Computed values

formula & symmetry & case & theory & remark & result \\
\hline
diamond cubic Si & Fd-3m & Mg on Si's site, in its lowest form at each charge & r²SCAN & the spin is unsure & one third of the trace of the isotropic elastic dipole tensor, Tr(P)/3, in the +1 charge state with the Fermi energy at the valence-band edge (positive if the defect expands the lattice) 7.4 eV \\
aminated monoclinic HfO$_{2}$(001) (3.8 bridging NH$_{2}$/nm², 3.8 bridging OH/nm²) after adsorption of 5.7 HCl/nm² & - & 1.05 nm² cell & r²SCAN+rVV10 & a rebuilt layer, which a real surface needn't reach; the starting surface has a lower form & avg. Bader partial charge prior to modification, surface O binding 1 added H -1.29 e; ⟨q$_{Bader}$⟩ after modification, surface O coordinated by 1 added H -1.31 e; starting mean length of the surviving O–Hf back bonds at surface O to which 1 added H will be bonded 1.999 Å; ⟨d(O–Hf)⟩ of the intact back bonds after modification for surface O bonded to 1 of the added H atoms 2.073 Å \\